DFT results

Q: What does DFT-HSE06 give for the (11-20) surface of MgHg3S3Se (R3m) (6.3 Å film)?
A: The calculated band gap is 2.03 eV.